Calculated properties

Calculations on In2Ag2SeS3 (C2, #5) with derived from DFT (r2SCAN) yield a starting DFT (r2SCAN) gap for G0W0 of 0.74 eV.